{"formula": "InPSr₄", "sg": "P4/mmm, no. 123", "xc": "r2SCAN meta-GGA", "400–700 nm absorption cross section per volume of a sphere in water in the small-particle limit [μm²/μm³]": 14, "700–1350 nm absorption cross section per volume of a sphere in water in the small-particle limit [μm²/μm³]": 7.0}
{"formula": "Pt₉Sr₂Y", "sg": "R-3m, no. 166", "xc": "r2SCAN meta-GGA", "400–700 nm absorption cross section per volume of a sphere in water in the small-particle limit [μm²/μm³]": 16, "700–1350 nm absorption cross section per volume of a sphere in water in the small-particle limit [μm²/μm³]": 4.3}
{"formula": "Ti6VIr5", "sg": "Cmmm", "xc": "r2SCAN meta-GGA", "400–700 nm absorption cross section per volume of a sphere in water in the small-particle limit [μm²/μm³]": 12, "700–1350 nm absorption cross section per volume of a sphere in water in the small-particle limit [μm²/μm³]": 3.5}
{"formula": "Ta3B2S", "sg": "P63/mmc", "xc": "r2SCAN meta-GGA", "400–700 nm absorption cross section per volume of a sphere in water in the small-particle limit [μm²/μm³]": 14, "700–1350 nm absorption cross section per volume of a sphere in water in the small-particle limit [μm²/μm³]": 6.3}
{"formula": "Cr₄GaS₈Zn", "sg": "F-43m, no. 216", "xc": "r2SCAN meta-GGA", "400–700 nm absorption cross section per volume of a sphere in water in the small-particle limit [μm²/μm³]": 6.7, "700–1350 nm absorption cross section per volume of a sphere in water in the small-particle limit [μm²/μm³]": 2.9}
{"formula": "BiP₂Sc₆Te₃", "sg": "C2/m, no. 12", "xc": "r2SCAN meta-GGA", "400–700 nm absorption cross section per volume of a sphere in water in the small-particle limit [μm²/μm³]": 12, "700–1350 nm absorption cross section per volume of a sphere in water in the small-particle limit [μm²/μm³]": 8.1}
{"formula": "Ca₃CuSi₃", "sg": "C2/m, no. 12", "xc": "r2SCAN meta-GGA", "400–700 nm absorption cross section per volume of a sphere in water in the small-particle limit [μm²/μm³]": 11, "700–1350 nm absorption cross section per volume of a sphere in water in the small-particle limit [μm²/μm³]": 6.1}
{"formula": "Mg₃Pt₂RhY₃", "sg": "P-62m, no. 189", "xc": "r2SCAN meta-GGA", "400–700 nm absorption cross section per volume of a sphere in water in the small-particle limit [μm²/μm³]": 21, "700–1350 nm absorption cross section per volume of a sphere in water in the small-particle limit [μm²/μm³]": 5.5}
{"formula": "AuPdScY", "sg": "Amm2, no. 38", "xc": "r2SCAN meta-GGA", "400–700 nm absorption cross section per volume of a sphere in water in the small-particle limit [μm²/μm³]": 25, "700–1350 nm absorption cross section per volume of a sphere in water in the small-particle limit [μm²/μm³]": 6.8}
{"formula": "AgSSeSn", "sg": "P4mm, no. 99", "xc": "r2SCAN+rVV10", "400–700 nm absorption cross section per volume of a sphere in water in the small-particle limit [μm²/μm³]": 13, "700–1350 nm absorption cross section per volume of a sphere in water in the small-particle limit [μm²/μm³]": 12}
{"formula": "D019 Ir₃W", "xc": "r2SCAN meta-GGA", "400–700 nm absorption cross section per volume of a sphere in water in the small-particle limit [μm²/μm³]": 6.2, "700–1350 nm absorption cross section per volume of a sphere in water in the small-particle limit [μm²/μm³]": 3.6}
{"formula": "Ba₂BiRh₄Sb₃", "sg": "P-4m2, no. 115", "xc": "r2SCAN meta-GGA", "400–700 nm absorption cross section per volume of a sphere in water in the small-particle limit [μm²/μm³]": 27, "700–1350 nm absorption cross section per volume of a sphere in water in the small-particle limit [μm²/μm³]": 8.0}
{"formula": "NSc₃Si", "sg": "Pm-3m, no. 221", "xc": "r2SCAN meta-GGA", "400–700 nm absorption cross section per volume of a sphere in water in the small-particle limit [μm²/μm³]": 17, "700–1350 nm absorption cross section per volume of a sphere in water in the small-particle limit [μm²/μm³]": 5.6}
{"formula": "AuInP₂", "sg": "C2/m, no. 12", "xc": "r2SCAN meta-GGA", "400–700 nm absorption cross section per volume of a sphere in water in the small-particle limit [μm²/μm³]": 18, "700–1350 nm absorption cross section per volume of a sphere in water in the small-particle limit [μm²/μm³]": 6.0}
{"formula": "Al₃C₆Hf₄", "sg": "P6₃/mmc, no. 194", "xc": "r2SCAN meta-GGA", "400–700 nm absorption cross section per volume of a sphere in water in the small-particle limit [μm²/μm³]": 11, "700–1350 nm absorption cross section per volume of a sphere in water in the small-particle limit [μm²/μm³]": 8.5}
{"formula": "LaSc₂Zn", "sg": "P4/mmm, no. 123", "xc": "r2SCAN meta-GGA", "400–700 nm absorption cross section per volume of a sphere in water in the small-particle limit [μm²/μm³]": 16, "700–1350 nm absorption cross section per volume of a sphere in water in the small-particle limit [μm²/μm³]": 4.9}
{"formula": "Ni₂PdSi", "sg": "Cmcm, no. 63", "xc": "r2SCAN meta-GGA", "400–700 nm absorption cross section per volume of a sphere in water in the small-particle limit [μm²/μm³]": 20, "700–1350 nm absorption cross section per volume of a sphere in water in the small-particle limit [μm²/μm³]": 5.6}
{"formula": "C₂CuZr₄", "sg": "Cmcm, no. 63", "xc": "r2SCAN meta-GGA", "400–700 nm absorption cross section per volume of a sphere in water in the small-particle limit [μm²/μm³]": 17, "700–1350 nm absorption cross section per volume of a sphere in water in the small-particle limit [μm²/μm³]": 6.7}
{"formula": "La₄Pd₄Sr", "sg": "I4/m, no. 87", "xc": "r2SCAN meta-GGA", "400–700 nm absorption cross section per volume of a sphere in water in the small-particle limit [μm²/μm³]": 25, "700–1350 nm absorption cross section per volume of a sphere in water in the small-particle limit [μm²/μm³]": 5.8}
{"formula": "Ag₂GeHgS₂Te₂", "sg": "Fmm2, no. 42", "xc": "r2SCAN+rVV10", "400–700 nm absorption cross section per volume of a sphere in water in the small-particle limit [μm²/μm³]": 9.1, "700–1350 nm absorption cross section per volume of a sphere in water in the small-particle limit [μm²/μm³]": 2.6}
{"formula": "Au₅BaCaSi₂", "sg": "P4/mmm, no. 123", "xc": "r2SCAN meta-GGA", "400–700 nm absorption cross section per volume of a sphere in water in the small-particle limit [μm²/μm³]": 20, "700–1350 nm absorption cross section per volume of a sphere in water in the small-particle limit [μm²/μm³]": 6.4}
{"formula": "ZnAl5S8", "sg": "F-43m", "xc": "r2SCAN meta-GGA", "400–700 nm absorption cross section per volume of a sphere in water in the small-particle limit [μm²/μm³]": 2.2, "700–1350 nm absorption cross section per volume of a sphere in water in the small-particle limit [μm²/μm³]": 22}
{"formula": "Ir₂La₅Pt₂", "sg": "Cmce, no. 64", "xc": "r2SCAN meta-GGA", "400–700 nm absorption cross section per volume of a sphere in water in the small-particle limit [μm²/μm³]": 15, "700–1350 nm absorption cross section per volume of a sphere in water in the small-particle limit [μm²/μm³]": 5.1}
{"formula": "AlSi₃Ti₂", "sg": "Amm2, no. 38", "xc": "r2SCAN meta-GGA", "400–700 nm absorption cross section per volume of a sphere in water in the small-particle limit [μm²/μm³]": 10, "700–1350 nm absorption cross section per volume of a sphere in water in the small-particle limit [μm²/μm³]": 4.6}